[HSE06] α-quartz GeO2 (space group P3121), interstitial B, with the pure elements as reservoirs (remark: a lower state may be missing; not checked against measurements): formation energy E_f of the defect with charge +3 for a Fermi level at the top of the valence band = -8.46 eV, formation energy E_f of the defect with charge -1 for a Fermi level at the top of the valence band = 6.20 eV
[HSE06] silicon (Si), substitutional Ir, atoms exchanged with reservoirs of the pure elements (remark: not converged with the cell's size; a hybrid suits this metal reservoir poorly; not checked against measurements): formation energy E_f of the defect with charge -1 for a Fermi level at the top of the valence band = 1.58 eV
[r2SCAN with HSE06 band edges] zinc blende GeSi, Zn replacing Si, best-case growth conditions for incorporation, μ_Zn = 0 eV and μ_Si = 0 eV with the elemental standard states as zero (remark: not checked against measurements): formation energy E_f of the defect with charge 0 for a Fermi level at the top of the valence band = 1.60 eV, formation energy E_f of the defect with charge -1 for a Fermi level at the top of the valence band = 1.83 eV, formation energy E_f of the defect with charge -2 for a Fermi level at the top of the valence band = 2.30 eV, midgap formation energy = 1.21 eV
[r2SCAN with HSE06 band edges] zinc oxide (ZnO), As replacing Zn, best-case growth conditions for incorporation, μ_As = 0 eV and μ_Zn = -1 eV with the elemental standard states as zero (remark: an unsure finite-size correction; not checked against measurements): formation energy E_f of the defect with charge +3 for a Fermi level at the top of the valence band = -3.60 eV, midgap formation energy = 0.22 eV
[r2SCAN with HSE06 band edges] PZT 50/50 (Pb2ZrTiO6) (space group R3m, No. 160), P at an interstitial site, growth conditions chosen to minimise the dopant's formation energy, P chemical potential -3.52 eV referenced to the element (remark: a lower state may be missing; not checked against measurements): formation energy E_f of the defect with charge -2 for a Fermi level at the top of the valence band = 13.78 eV
[r2SCAN with HSE06 band edges] o-hafnium oxide (space group Pca2_1, No. 29), Ru at an interstitial site, growth conditions chosen to minimise the dopant's formation energy, Ru chemical potential 0 eV referenced to the element (remark: a lower state may be missing; the defect may not keep this charge in a larger cell; an unsure finite-size correction; not checked against measurements): formation energy E_f of the defect with charge +6 for a Fermi level at the top of the valence band = -3.40 eV
[r2SCAN with HSE06 band edges] boron carbide (B4C) (space group Cm, No. 8), P replacing C, Wyckoff 2a site with 6 B neighbours, mean distance 1.74 Å, under the most favourable growth conditions, Δμ_P = -1.33 eV and Δμ_C = 0 eV relative to the elemental phases (remark: an unsure finite-size correction; not checked against measurements): formation energy E_f of the defect with charge -3 for a Fermi level at the top of the valence band = 14.75 eV
[r2SCAN with HSE06 band edges] 3C-silicon carbide (space group F-43m, No. 216), K replacing C, best-case growth conditions for incorporation, μ_K = -0.28 eV and μ_C = -0.59 eV with the elemental standard states as zero (remark: not converged with the cell's size; not checked against measurements): formation energy E_f of the defect with charge +2 for a Fermi level at the top of the valence band = 7.48 eV, formation energy E_f of the defect with charge +1 for a Fermi level at the top of the valence band = 9.11 eV, formation energy E_f of the defect with charge 0 for a Fermi level at the top of the valence band = 11.26 eV
[HSE06] rutile titanium dioxide (space group P4_2/mnm, No. 136), Ta at an interstitial site, atoms exchanged with reservoirs of the pure elements (remark: a lower state may be missing; the guest may have taken a host atom's site; a hybrid suits this metal reservoir poorly; not checked against measurements): formation energy E_f of the defect with charge +4 for a Fermi level at the top of the valence band = -12.84 eV, formation energy E_f of the defect with charge +3 for a Fermi level at the top of the valence band = -9.48 eV
[HSE06] β-silicon nitride (space group P6_3/m, No. 176), Re replacing Si, atoms exchanged with reservoirs of the pure elements (remark: an unsure finite-size correction; a hybrid suits this metal reservoir poorly; not checked against measurements): formation energy E_f of the defect with charge -5 for a Fermi level at the top of the valence band = 29.18 eV
[r2SCAN with HSE06 band edges] ferroelectric lithium niobate (space group R3c, No. 161), Ge replacing Li, best-case growth conditions for incorporation, μ_Ge = 0 eV and μ_Li = -2.43 eV with the elemental standard states as zero (remark: not checked against measurements): formation energy E_f of the defect with charge +3 for a Fermi level at the top of the valence band = -9.98 eV, formation energy E_f of the defect with charge +1 for a Fermi level at the top of the valence band = -1.67 eV, midgap formation energy = -2.44 eV
[r2SCAN+rVV10 with HSE06 band edges] zinc-blende GaSb (space group F-43m), Ge on Ga's site, in the growth that favours it most, with chemical potentials relative to the elements of 0 eV for Ge and -0.42 eV for Ga (remark: an unsure finite-size correction; not checked against measurements): formation energy E_f of the defect with charge +1 for a Fermi level at the top of the valence band = 0.14 eV, formation energy E_f of the defect with charge 0 for a Fermi level at the top of the valence band = 1.01 eV, formation energy E_f of the defect with charge -1 for a Fermi level at the top of the valence band = 2.17 eV, midgap formation energy = 0.58 eV
[r2SCAN+rVV10 with HSE06 band edges] indium phosphide (InP), K at an interstitial site, growth conditions chosen to minimise the dopant's formation energy, K chemical potential -0.86 eV referenced to the element (remark: a lower state may be missing; not checked against measurements): formation energy E_f of the defect with charge +1 for a Fermi level at the top of the valence band = 1.52 eV, midgap formation energy = 2.23 eV
[r2SCAN+rVV10 with HSE06 band edges] romarchite (tin monoxide), K at an interstitial site, growth conditions chosen to minimise the dopant's formation energy, K chemical potential -1.5 eV referenced to the element (remark: an unsure finite-size correction; a lower state may be missing; not converged with the cell's size; not checked against measurements): formation energy E_f of the defect with charge +1 for a Fermi level at the top of the valence band = 3.81 eV, midgap formation energy = 3.95 eV
[r2SCAN with HSE06 band edges] zirconia (ZrO2) (space group P4_2/nmc, No. 137), H at an interstitial site, growth conditions chosen to minimise the dopant's formation energy, H chemical potential -0.71 eV referenced to the element (remark: not checked against measurements): formation energy E_f of the defect with charge +1 for a Fermi level at the top of the valence band = -1.67 eV, formation energy E_f of the defect with charge -1 for a Fermi level at the top of the valence band = 6.33 eV, midgap formation energy = 1.19 eV
[r2SCAN+rVV10 with HSE06 band edges] 3R-indium monoselenide, Ru at an interstitial site, growth conditions chosen to minimise the dopant's formation energy, Ru chemical potential 0 eV referenced to the element (remark: a lower state may be missing; not checked against measurements): formation energy E_f of the defect with charge +2 for a Fermi level at the top of the valence band = 2.25 eV, formation energy E_f of the defect with charge +1 for a Fermi level at the top of the valence band = 1.79 eV, formation energy E_f of the defect with charge 0 for a Fermi level at the top of the valence band = 1.93 eV, formation energy E_f of the defect with charge -1 for a Fermi level at the top of the valence band = 3.08 eV, midgap formation energy = 1.93 eV
[r2SCAN with HSE06 band edges] gallium nitride (GaN), Ru at an interstitial site, growth conditions chosen to minimise the dopant's formation energy, Ru chemical potential -0.79 eV referenced to the element (remark: a lower state may be missing; the defect may not keep this charge in a larger cell; an unsure finite-size correction; not checked against measurements): formation energy E_f of the defect with charge +4 for a Fermi level at the top of the valence band = 4.16 eV
[r2SCAN with HSE06 band edges] HZO (HfZrO4) (space group P2_1, No. 4), P replacing Zr, ordered alloy, under the most favorable growth conditions for the defect, Δμ_P = 0 eV and Δμ_Zr = -4.17 eV relative to the elemental phases (remark: not checked against measurements): formation energy E_f of the defect with charge +1 for a Fermi level at the top of the valence band = -0.17 eV, formation energy E_f of the defect with charge 0 for a Fermi level at the top of the valence band = 3.41 eV, formation energy E_f of the defect with charge -1 for a Fermi level at the top of the valence band = 6.32 eV, midgap formation energy = 2.68 eV
[HSE06] α-Al2O3 (space group R-3c), Ru on Al's site, with the pure elements as reservoirs (remark: an unsure finite-size correction; a hybrid suits this metal reservoir poorly; not checked against measurements): formation energy E_f of the defect with charge -5 for a Fermi level at the top of the valence band = 41.78 eV
[r2SCAN with HSE06 band edges] cuprite cuprous oxide, Zn at an interstitial site, growth conditions chosen to minimise the dopant's formation energy, Zn chemical potential -1.71 eV referenced to the element (remark: a lower state may be missing; not checked against measurements): formation energy E_f of the defect with charge +1 for a Fermi level at the top of the valence band = 2.65 eV, formation energy E_f of the defect with charge 0 for a Fermi level at the top of the valence band = 3.69 eV, midgap formation energy = 3.67 eV
[r2SCAN with HSE06 band edges + a polaron self-interaction correction] hafnium silicate (HfSiO4) (space group I4_1/amd, No. 141), B replacing Hf, best-case growth conditions for incorporation, μ_B = -4.7 eV and μ_Hf = -9.45 eV with the elemental standard states as zero (remark: not checked against measurements): formation energy E_f of the defect with charge 0 for a Fermi level at the top of the valence band = 5.29 eV
[r2SCAN with HSE06 band edges] boron nitride (BN) (space group F-43m, No. 216), Cr at an interstitial site, growth conditions chosen to minimise the dopant's formation energy, Cr chemical potential 0 eV referenced to the element (remark: a lower state may be missing; not checked against measurements): formation energy E_f of the defect with charge +1 for a Fermi level at the top of the valence band = 10.44 eV, formation energy E_f of the defect with charge 0 for a Fermi level at the top of the valence band = 13.48 eV, formation energy E_f of the defect with charge -1 for a Fermi level at the top of the valence band = 19.46 eV, formation energy E_f of the defect with charge -2 for a Fermi level at the top of the valence band = 25.08 eV, midgap formation energy = 13.33 eV
[r2SCAN with HSE06 band edges] CaF2 (space group Fm-3m), interstitial As, in the growth that favours it most, with chemical potentials relative to the elements of 0 eV for As (remark: a lower state may be missing; an unsure finite-size correction; not checked against measurements): formation energy E_f of the defect with charge +5 for a Fermi level at the top of the valence band = -7.41 eV, formation energy E_f of the defect with charge +4 for a Fermi level at the top of the valence band = -8.13 eV, formation energy E_f of the defect with charge +3 for a Fermi level at the top of the valence band = -7.65 eV
[r2SCAN with HSE06 band edges] cubic boron arsenide (space group F-43m, No. 216), Mg at an interstitial site, growth conditions chosen to minimise the dopant's formation energy, Mg chemical potential -1.51 eV referenced to the element (remark: a lower state may be missing; not checked against measurements): formation energy E_f of the defect with charge +2 for a Fermi level at the top of the valence band = 4.21 eV, formation energy E_f of the defect with charge +1 for a Fermi level at the top of the valence band = 5.81 eV, midgap formation energy = 6.04 eV
[r2SCAN with HSE06 band edges] cubic yttrium oxide (space group Ia-3, No. 206), H replacing O, best-case growth conditions for incorporation, μ_H = -1.21 eV and μ_O = -6.46 eV with the elemental standard states as zero (remark: not checked against measurements): formation energy E_f of the defect with charge +1 for a Fermi level at the top of the valence band = -3.97 eV, formation energy E_f of the defect with charge -1 for a Fermi level at the top of the valence band = 5.83 eV, formation energy E_f of the defect with charge -2 for a Fermi level at the top of the valence band = 11.56 eV, formation energy E_f of the defect with charge -3 for a Fermi level at the top of the valence band = 17.87 eV, midgap formation energy = -1.14 eV
[r2SCAN with HSE06 band edges] zinc blende aluminum phosphide, F at an interstitial site, growth conditions chosen to minimise the dopant's formation energy, F chemical potential -4.67 eV referenced to the element (remark: a lower state may be missing; not checked against measurements): formation energy E_f of the defect with charge +1 for a Fermi level at the top of the valence band = 1.98 eV, formation energy E_f of the defect with charge -1 for a Fermi level at the top of the valence band = 3.33 eV, midgap formation energy = 2.18 eV
[r2SCAN+rVV10 with HSE06 band edges] aluminum antimonide (AlSb), Hf replacing Al, at chemical potentials of 0 eV (Hf) and 0 eV (Al) with respect to the elemental reference phases (remark: not checked against measurements): formation energy E_f of the defect with charge +1 for a Fermi level at the top of the valence band = 0.57 eV, formation energy E_f of the defect with charge -1 for a Fermi level at the top of the valence band = 3.25 eV, formation energy E_f of the defect with charge -2 for a Fermi level at the top of the valence band = 5.14 eV, formation energy E_f of the defect with charge -3 for a Fermi level at the top of the valence band = 7.50 eV, midgap formation energy = 1.45 eV
[r2SCAN+rVV10 with HSE06 band edges] 2H-molybdenum disulfide (space group P6_3/mmc, No. 194), Gd replacing Mo, best-case growth conditions for incorporation, μ_Gd = -6.14 eV and μ_Mo = -2.97 eV with the elemental standard states as zero (remark: not converged with the cell's size; the guest's 4f shell is frozen; not checked against measurements): formation energy E_f of the defect with charge -1 for a Fermi level at the top of the valence band = 4.45 eV, midgap formation energy = 3.71 eV
[r2SCAN with HSE06 band edges + a polaron self-interaction correction] ScAl7N8 (space group Cm, No. 8), Y replacing Sc, ordered alloy, under the most favorable growth conditions for the defect, Δμ_Y = -2.89 eV and Δμ_Sc = -3.33 eV relative to the elemental phases (remark: the host itself is unstable; the chemical potentials are unsure; not checked against measurements): formation energy E_f of the defect with charge +1 for a Fermi level at the top of the valence band = 0.26 eV
[r2SCAN+rVV10 with HSE06 band edges] arsenic triselenide (As2Se3) (space group C2/m, No. 12), W at an interstitial site, growth conditions chosen to minimise the dopant's formation energy, W chemical potential -1.43 eV referenced to the element (remark: a lower state may be missing; an unsure finite-size correction; not checked against measurements): formation energy E_f of the defect with charge +5 for a Fermi level at the top of the valence band = 1.00 eV
[r2SCAN+rVV10 with HSE06 band edges + a hydrogenic model with r2SCAN's band mass] trigonal Te (space group P3121), As on Te's site, in the growth that favours it most, with chemical potentials relative to the elements of -0.01 eV for As and 0 eV for Te (remark: an unsure finite-size correction; not checked against measurements): formation energy E_f of the defect with charge 0 for a Fermi level at the top of the valence band = 0.70 eV
[r2SCAN with HSE06 band edges + a polaron self-interaction correction] β-gallium oxide, Na replacing Ga, 4i Wyckoff site, 6 O neighbours, mean distance 1.99 Å, most favourable growth conditions, Δμ_Na = -2.47 eV and Δμ_Ga = -3.57 eV relative to the elemental phases (remark: not checked against measurements): formation energy E_f of the defect with charge -1 for a Fermi level at the top of the valence band = 5.46 eV